| Crystal | Case | Method | Remark | Result |
|---|---|---|---|---|
| glassy InGaZnO4 | In atom (bonded to 6 O; 3.55 Å from the defect) at interstitial H (charge -1; as H on metal; nearest metals Zn at 1.6 Å, Ga at 1.7 Å, Zn at 3.0 Å, Zn at 3.2 Å and Ga at 3.3 Å) | HSE06 on r²SCAN geometries | such values missed their lab check, which had only other elements; a learned potential made the glass; usually not the lowest form at this charge | quadrupole coupling C_Q of ¹¹⁵In 248 MHz |
| amorphous In-Ga-Zn oxide (In:Ga:Zn = 10:1:1) | In atom (bonded to 5 O; 3.88 Å from the defect) at an O vacancy (charge 0; the missing O was bonded to 3 In; nearest metals In at 1.3 Å, In at 1.9 Å, In at 2.5 Å, In at 3.6 Å and In at 3.6 Å) | HSE06 on r²SCAN geometries | such values missed their lab check, which had only other elements; a learned potential made the glass; includes a lasting rearrangement of the glass | quadrupole coupling C_Q of ¹¹⁵In 147 MHz |
| a-In–Ga–Zn–O with cation ratio In:Ga:Zn = 4:2:3 | In atom (neighbours O at 2.06, 2.06, 2.12, 2.19 and 2.22 Å; nearest metal Zn at 3.00 Å; 2.7 Å from the defect) at interstitial H (charge +1; as a hydroxyl; nearest metals In at 2.6 Å, In at 2.7 Å, Zn at 2.9 Å, In at 3.2 Å and In at 3.3 Å) | HSE06 on r²SCAN geometries | such values missed their lab check, which had only other elements; a learned potential made the glass | quadrupole coupling C_Q of ¹¹⁵In 124 MHz; field-gradient asymmetry η 0.43 |
| amorphous In2O3 | In atom (bonded to 6 O; to 5 O without the defect; 2.49 Å from the defect) at interstitial H (charge -1; as a hydroxyl; nearest metals In at 2.2 Å, In at 2.4 Å, In at 2.5 Å, In at 3.0 Å and In at 3.4 Å) | HSE06 on r²SCAN geometries | such values missed their lab check, which had only other elements; a learned potential made the glass; it may ionize in a larger cell; metals trap two of the electrons, and in HSE06 such forms are almost never as stable as charge +1 | quadrupole coupling C_Q of ¹¹⁵In 262 MHz |
| indium gallium oxide (amorphous, 3 In per 1 Ga) | In atom (bonded to 5 O at 2.06 to 2.26 Å), defect-free, quenched sample 4 | r²SCAN with semicore states | such values missed their lab check, which had only other elements; a learned potential made the glass | quadrupole coupling C_Q of ¹¹⁵In -201 MHz |
| amorphous In-Ga-Zn oxide (In:Ga:Zn = 1:1:2) | In atom (bonded to 6 O at 2.06 to 2.49 Å), defect-free, quenched sample 2 | LAK on r²SCAN geometries | such values missed their lab check, which had only other elements; a learned potential made the glass | quadrupole coupling C_Q of ¹¹⁵In 387 MHz |
| amorphous In-Zn oxide (In:Zn = 5:1) | In atom (bonded to 6 O; 3.58 Å from the defect) at interstitial H (charge -1; as a hydroxyl; nearest metals In at 2.4 Å, In at 2.6 Å, In at 2.6 Å, In at 2.9 Å and In at 3.0 Å) | HSE06 on r²SCAN geometries | such values missed their lab check, which had only other elements; a learned potential made the glass; it may ionize in a larger cell; metals trap two of the electrons, and in HSE06 such forms are almost never as stable as charge +1; includes a lasting rearrangement of the glass | quadrupole coupling C_Q of ¹¹⁵In 145 MHz |
| amorphous In-Ga-Zn oxide (In:Ga:Zn = 2:2:1) | In atom (bonded to 6 O; 3.98 Å from the defect) at interstitial H (charge -1; as H on metal; nearest metals Zn at 1.6 Å, In at 2.0 Å, In at 3.3 Å, Ga at 3.4 Å and In at 3.6 Å) | r2SCAN meta-GGA | such values missed their lab check, which had only other elements; a learned potential made the glass; usually not the lowest form at this charge; includes a lasting rearrangement of the glass; the sign means little, as η is near 1 | quadrupole coupling C_Q of ¹¹⁵In 149 MHz; field-gradient asymmetry η 0.95 |
| a-In–Ga–Zn–O with cation ratio In:Ga:Zn = 2:1:1 | In atom (bonded to 5 O; 3.95 Å from the defect) at interstitial H (charge -1; as H on metal; nearest metals Zn at 1.6 Å, In at 2.0 Å, In at 2.4 Å, Zn at 2.8 Å and Ga at 3.7 Å) | r2SCAN meta-GGA | such values missed their lab check, which had only other elements; a learned potential made the glass; usually not the lowest form at this charge; includes a lasting rearrangement of the glass; the sign means little, as η is near 1 | quadrupole coupling C_Q of ¹¹⁵In 166 MHz; field-gradient asymmetry η 0.97 |
| amorphous In-Ga-Zn oxide (In:Ga:Zn = 1:2:1) | In atom (bonded to 5 O; 3.02 Å from the defect) at interstitial H (charge -1; as H on metal; nearest metals Ga at 1.7 Å, In at 2.1 Å, In at 2.4 Å, Zn at 2.8 Å and In at 3.0 Å) | LAK on r²SCAN geometries | such values missed their lab check, which had only other elements; a learned potential made the glass; usually not the lowest form at this charge; includes a lasting rearrangement of the glass | quadrupole coupling C_Q of ¹¹⁵In 275 MHz |
| a-In–Ga–Zn–O with cation ratio In:Ga:Zn = 3:1:2 | In atom (bonded to 6 O at 2.10 to 2.25 Å), defect-free, quenched sample 1 | HSE06 on r²SCAN geometries | such values missed their lab check, which had only other elements; a learned potential made the glass; the sign means little, as η is near 1 | quadrupole coupling C_Q of ¹¹⁵In 155 MHz |
| amorphous In-Ga-Zn oxide (In:Ga:Zn = 4:1:1) | In atom (bonded to 5 O; 3.69 Å from the defect) at an O vacancy holding two H (charge +2; as one H on metal and a hydroxyl; the missing O was bonded to 3 In and 1 Zn; nearest metals Zn at 1.9 Å, In at 2.1 Å, In at 2.2 Å, In at 2.4 Å and In at 3.6 Å) | HSE06 on r²SCAN geometries | such values missed their lab check, which had only other elements; a learned potential made the glass | quadrupole coupling C_Q of ¹¹⁵In -212 MHz |
| amorphous In-Ga-Zn oxide (In:Ga:Zn = 5:1:3) | In atom (bonded to 5 O and 1 H; to 6 O without the defect; 1.98 Å from the defect) at an O vacancy holding one H (charge -1; as H on metal; the missing O was bonded to 2 In, 1 Ga and 1 Zn; nearest metals Ga at 2.0 Å, In at 2.2 Å, In at 2.2 Å, Zn at 2.3 Å and In at 3.4 Å) | LAK on r²SCAN geometries | such values missed their lab check, which had only other elements; a learned potential made the glass; it may ionize in a larger cell; metals trap two of the electrons, and in HSE06 such forms are almost never as stable as charge +1 | quadrupole coupling C_Q of ¹¹⁵In 212 MHz |
| indium zinc oxide (amorphous, 1 In per 1 Zn) | In atom (bonded to 6 O at 2.08 to 2.50 Å), defect-free, quenched sample 2 | r²SCAN with semicore states | such values missed their lab check, which had only other elements; a learned potential made the glass | quadrupole coupling C_Q of ¹¹⁵In -273 MHz |
| a-In–Ga–Zn–O with cation ratio In:Ga:Zn = 5:1:6 | In atom (bonded to 6 O at 2.14 to 2.34 Å), defect-free, quenched sample 3 | r²SCAN with semicore states | such values missed their lab check, which had only other elements; a learned potential made the glass | quadrupole coupling C_Q of ¹¹⁵In -52 MHz |